Computed values

At the rev-vdW-DF2 level, bond scission RuCl2(CO)3* → RuCl(CO)3* + Cl* on Ru/Si-terminated CsCl-structure RuSi(110) bearing 6.2 coadsorbed CH3 per nm² (0.97 nm² cell) (remark: the barrier may be too high, as the path starts above the reactants' lowest state; the saddle has no imaginary mode on a rigid slab; the surface itself rearranges; the layer rearranges into a higher form than its reference, and a lower one may exist) shows a length of the breaking Ru-Cl bond in the transition state of 2.95 Å, a q_Bader(ads) at the TS of -1.38 e and a ZPE correction to the forward barrier of -0.01 eV.